r²SCAN gives Mg substituting for Si at the coincidence interface of Si-terminated CoSi2(111) with N-terminated WC-type TaN(0001) (one solute atom per 0.86 nm², matched at 7:12 surface cells, rotated by 10.9°, TaN strained by -2.2% and -2.2%) (remark: this method missed its lab check; an idealized interface, with no sites tried inside the TaN; a lower structure may exist; the clean interface may be only metastable; the conductor would break within itself first; the fracture surfaces are metastable) a change in Griffith work of interfacial separation per solute atom (Rice-Wang, negative if embrittling), solute on the TaN fracture surface of -1.33 eV and a change in work of separation per unit area, solute on the TaN fracture surface of -0.25 J/m^2.
r²SCAN predicts that Se at the Σ5 (210)[001] symmetric tilt grain boundary in bcc Mo (one solute atom per 0.89 nm²) (remark: only its sign was checked against measurements) has a Δ(2γ_int) per solute atom in the Rice-Wang model, solute at its most stable site on either fracture surface (negative = embrittling) of -2.98 eV and a change in work of separation per unit area (solute at its most stable site on either fracture surface) of -0.54 J/m^2.
RPBE gives Ti-for-Al substitution at the Σ5 (210)[001] symmetric tilt grain boundary in RuAl of CsCl type (solute coverage of one atom per 1.19 nm²) (remark: not checked against measurements) a Δ(2γ_int) per solute atom in the Rice-Wang model, solute at its most stable site on either fracture surface (negative = embrittling) of 0.10 eV.
RPBE+D4 gives Ta at the coincidence interface of Ru(0001) with two sheets of graphene (area per solute 0.82 nm², commensurate at 13:16 surface cells, twist angle of 13.9°, in-plane strains of -1% and -1% in the graphene) (remark: the same calculation in r2SCAN missed its lab check; an idealized interface, with no sites tried inside the graphene; its dispersion energy is unsure; its electronic state is unsure) a change in ideal work of separation per segregant atom, Rice-Wang thermodynamic model, segregant on the Ru fracture surface (negative if embrittling) of -0.28 eV.
r²SCAN gives Cu-segregated Ir(111)/wz-AlN(000-1) coincidence interface, N-terminated (solute coverage 1 atom per 0.77 nm², 4:3 coincidence cell, 30° rotation, AlN strained 1% and 1%) (remark: this method missed its lab check; an idealized interface, with no sites tried inside the AlN; the fracture surfaces are metastable) a change in ideal work of separation per segregant atom, Rice-Wang thermodynamic model, segregant on the Ir fracture surface (negative if embrittling) of -1.31 eV and a ΔW_sep (solute on the Ir fracture surface) of -0.27 J/m^2.
PBEsol gives Cr at the Cu/TaN coincidence phase boundary, (111) plane of Cu against the Ta-terminated (0001) plane of WC-type TaN (solute coverage 1 atom per 0.66 nm², 4:3 coincidence cell, 30° rotation, TaN strained -0.6% and -0.6%) (remark: the same calculation in r2SCAN missed its lab check; an idealized interface, with no sites tried inside the TaN; the conductor would break within itself first) a change in ideal work of separation per segregant atom, Rice-Wang thermodynamic model, segregant on the Cu fracture surface (negative if embrittling) of 0.36 eV.
PBEsol predicts that Zn-for-Ir substitution at the Σ5 (310)[001] symmetric tilt grain boundary in IrAl of CsCl type (solute coverage of one atom per 0.85 nm²) (remark: not checked against measurements) has a Δ(2γ_int) per solute atom in the Rice-Wang model, solute at its most stable site on either fracture surface (negative = embrittling) of -1.04 eV.
rev-vdW-DF2 gives Al substituting for Si at the coincidence interface of C54 TiSi2(001) with two sheets of graphene (1 solute per 0.59 nm² of interface area, 1:4 surface unit-cell matching, 0.1° relative rotation, graphene strains -2.8% and -3.4%, a ≤ b ≤ c axis order) (remark: the same calculation in r2SCAN missed its lab check; an idealized interface, with no sites tried inside the graphene; the fracture surfaces are metastable) a change in Griffith work of interfacial separation per solute atom (Rice-Wang, negative if embrittling), solute on the TiSi2 fracture surface of 0.08 eV.
PBEsol gives Nb substituting for Al at the Σ3 (111)[1-10] symmetric tilt grain boundary in RhAl with the CsCl structure (solute coverage of one atom per 0.61 nm²) (remark: not checked against measurements; the fracture surfaces are metastable) a Δ(2γ_int) per solute atom in the Rice-Wang model, solute at its most stable site on either fracture surface (negative = embrittling) of -1.04 eV.
r2SCAN+rVV10 predicts that F at the coincidence interface of Cu(111) with two sheets of graphene (area per solute 0.66 nm², commensurate at 12:13 surface cells, twist angle of 16.1°, in-plane strains of -1.5% and -1.5% in the graphene) (remark: the same calculation in r2SCAN missed its lab check; an idealized interface, with no sites tried inside the graphene) has a change in ideal work of separation per segregant atom, Rice-Wang thermodynamic model, segregant on the Cu fracture surface (negative if embrittling) of -0.41 eV and a ΔW_sep (solute on the Cu fracture surface) of -0.10 J/m^2.
r²SCAN predicts that Sn at the coincidence interface of Ir(111) with Ta-terminated WC-type TaN(0001) (one solute atom per 1.02 nm², matched at 16:13 surface cells, rotated by 13.9°, TaN strained by 2.7% and 2.7%) (remark: this method missed its lab check; an idealized interface, with no sites tried inside the TaN; the host has moments that may be an artifact; the conductor would break within itself first) has a change in ideal work of separation per segregant atom, Rice-Wang thermodynamic model, segregant on the Ir fracture surface (negative if embrittling) of -1.87 eV and a ΔW_sep (solute on the Ir fracture surface) of -0.29 J/m^2.
r²SCAN gives Ti substituting for Cu at the coincidence interface of Al-terminated θ-CuAl2(001) with TiN(001) (solute coverage 1 atom per 0.72 nm², 1:4 coincidence cell, 0° rotation, TiN strained 0.3% and 0.3%) (remark: this method missed its lab check; an idealized interface, with no sites tried inside the TiN; may depend strongly on the coverage) a change in Griffith work of interfacial separation per solute atom (Rice-Wang, negative if embrittling), solute on the CuAl2 fracture surface of 0.07 eV and a change in work of separation per unit area, solute on the CuAl2 fracture surface of 0.02 J/m^2.
PBEsol gives substitutional Cu (for Si) at the B20-CoSi/WC-TaN (001)/(0001) coincidence interface, TaN Ta-terminated (solute coverage 1 atom per 1.54 nm², 8:21 coincidence cell, 0° rotation, TaN strained -0.5% and -1.5%) (remark: the same calculation in r2SCAN missed its lab check; an idealized interface, with no sites tried inside the TaN; the interface was relaxed in a higher electronic state; the conductor would break within itself first) a change in Griffith work of interfacial separation per solute atom (Rice-Wang, negative if embrittling), solute on the CoSi fracture surface of 0.73 eV.
PBEsol gives Ti substituting for Ru at the coincidence interface of RuAl(110) with Si-terminated 3C-SiC(111) (one solute atom per 1.64 nm², matched at 13:20 surface cells, rotated by 16.1°, SiC strained by 0.8% and -1.3%) (remark: the same calculation in r2SCAN missed its lab check; an idealized interface, with no sites tried inside the SiC; includes a transfer of charge that parted faces wouldn't have) a change in Griffith work of interfacial separation per solute atom (Rice-Wang, negative if embrittling), solute on the SiC fracture surface of 0.67 eV.
RPBE predicts that W substituting for Al at the coincidence interface of RuAl(110) with O-terminated α-quartz SiO2(0001) (one solute atom per 1.26 nm², matched at 10:6 surface cells, rotated by 0°, SiO2 strained by 1.1% and -1%) (remark: the same calculation in r2SCAN missed its lab check; an idealized interface, with no sites tried inside the SiO2; the partner has distorted; the host has moments that may be an artifact; the interface was relaxed in a higher electronic state; the conductor would break within itself first; the fracture surfaces are metastable; the bare oxygen-rich face may have a lower form) has a change in Griffith work of interfacial separation per solute atom (Rice-Wang, negative if embrittling), solute on the RuAl fracture surface of -0.01 eV.
r²SCAN gives Ru at the coherent interface of Ir(111) with Ru(0001) (one solute atom per 0.77 nm², matched at 1:1 surface cells, rotated by 0°, Ru strained by 0.5% and 0.5%) (remark: this method missed its lab check; an idealized interface, with no sites tried inside the Ru; the conductor would break within itself first) a change in ideal work of separation per segregant atom, Rice-Wang thermodynamic model, segregant on the Ir fracture surface (negative if embrittling) of -0.16 eV and a ΔW_sep (solute on the Ir fracture surface) of -0.03 J/m^2.
r²SCAN gives Sn segregated to the coincidence interface between Mo(110) and body-centered cubic Ta(110) (interfacial solute density of one atom per 0.63 nm², 9:8 surface cells in coincidence at 19.5°, tantalum layer strained by 1.1% and 1.1%) (remark: this method missed its lab check; an idealized interface, with no sites tried inside the Ta; an atom of the conductor has entered the other material) a change in ideal work of separation per segregant atom, Rice-Wang thermodynamic model, segregant on the Ta fracture surface (negative if embrittling) of -2.50 eV and a ΔW_sep (solute on the Ta fracture surface) of -0.63 J/m^2.
r²SCAN gives carbon substituted for silicon at the coincidence interface joining the silicon-terminated (111) faces of NiSi2 and 3C-SiC (solute coverage 1 atom per 1.13 nm², 9:13 coincidence cell, 13.9° rotation, SiC strained 2.9% and 2.9%) (remark: this method missed its lab check; an idealized interface, with no sites tried inside the SiC; the conductor would break within itself first) a change in Griffith work of interfacial separation per solute atom (Rice-Wang, negative if embrittling), solute on the NiSi2 fracture surface of 1.46 eV and a change in work of separation per unit area, solute on the NiSi2 fracture surface of 0.21 J/m^2.
PBEsol gives zirconium in fcc copper at the (111)/(-1-15)[1-10] asymmetric tilt boundary (Σ = 9) (solute coverage of one atom per 1.00 nm²) (remark: only its sign in r2SCAN was checked against measurements) a ΔW_sep per solute atom (Rice-Wang), as-cleaved solute site, negative for embrittlement of 0.53 eV.
r²SCAN gives S segregant at the Σ3 (112)[1-10] STGB in bcc W (solute coverage of one atom per 0.74 nm²) (remark: only its sign was checked against measurements) a Δ(2γ_int) per solute atom in the Rice-Wang model, solute at its most stable site on either fracture surface (negative = embrittling) of -4.89 eV and a change in work of separation per unit area (solute at its most stable site on either fracture surface) of -1.06 J/m^2.
PBEsol gives substitutional Mn on the Cu site at the coincidence-site interface of Al-terminated θ-CuAl2(001) and Ta-terminated WC-structured TaN(0001) (solute coverage 1 atom per 1.08 nm², 3:15 coincidence cell, 15° rotation, TaN strained 0.1% and -3.7%) (remark: the same calculation in r2SCAN missed its lab check; an idealized interface, with no sites tried inside the TaN; may depend strongly on the coverage; the conductor would break within itself first; the fracture surfaces are metastable) a change in Griffith work of interfacial separation per solute atom (Rice-Wang, negative if embrittling), solute on the CuAl2 fracture surface of -0.31 eV.
r²SCAN gives the Ta_Al substitutional defect in the Σ11(113)[1-10] STGB of AuCu3-type Al3Sc (solute coverage of one atom per 1.11 nm²) (remark: not checked against measurements) a Δ(2γ_int) per solute atom in the Rice-Wang model, solute at its most stable site on either fracture surface (negative = embrittling) of 0.25 eV, a change in work of separation per unit area (solute at its most stable site on either fracture surface) of 0.04 J/m^2 and an E_seg^FS (substitutional in bulk Al3Sc → lowest-energy site on either fracture surface, negative = bound) of -0.11 eV.
RPBE gives Cl solute at the (11-23)[1-100] symmetrical tilt grain boundary in hcp Ru (solute coverage of one atom per 0.83 nm²) (remark: only its sign in r2SCAN was checked against measurements) a Δ(2γ_int) per solute atom in the Rice-Wang model, solute at its most stable site on either fracture surface (negative = embrittling) of -4.43 eV.
PBEsol gives Mn substituting for Si at the (211) twin boundary in C11b MoSi2 (one solute atom per 0.85 nm²) (remark: not checked against measurements) a ΔW_sep per solute atom (Rice-Wang), as-cleaved solute site, negative for embrittlement of 0.51 eV.